When Cs2TiCl6 (cesium hexachlorotitanate) (Fm-3m, No. 225) is calculated with Boltzmann transport at a constant relaxation time (r2SCAN's bands fitted to HSE06's, with spin-orbit coupling), the power factor S²σ at optimal electron doping at 600 K for a relaxation time of 10 fs is 14.9 μW/(cm K²), the maximum n-type power factor along the best axis at 600 K (τ = 10 fs) is 14.9 μW/(cm K²), the maximum p-type power factor at 600 K (τ = 10 fs) is 41.5 μW/(cm K²), the p-type PF_max (best axis, 600 K, τ = 10 fs) is 41.5 μW/(cm K²), the electron transport effective mass at 600 K and a carrier density of 10²¹ cm⁻³ is 8.02 m0 and the thermopower at 600 K for electron doping of 10²¹ cm⁻³ within the constant scattering time approximation is -205.6 μV K⁻¹.
We ran Boltzmann transport at a constant relaxation time (r2SCAN's bands fitted to HSE06's, with spin-orbit coupling) on CdMg5S6 (P31m, No. 157) (temperature: 600, bands: hse06, doping: 21) and found that its power factor S²σ at optimal electron doping at 600 K for a relaxation time of 10 fs is 5.8 μW/(cm K²), its maximum n-type power factor along the best axis at 600 K (τ = 10 fs) is 5.9 μW/(cm K²), its thermoelectric power factor (PF) anisotropy ratio, best/worst axis, with electron doping optimized for the best axis (T = 600 K) is 1.0, its Seebeck coefficient at 600 K and a hole concentration of 10²¹ cm⁻³ in the constant relaxation time approximation is 166.4 μV K⁻¹, its hole transport effective mass at 600 K and a carrier density of 10²¹ cm⁻³ is 2.38 m0 and its hole complexity factor at 600 K and p = 10²¹ cm⁻³ is 1.8.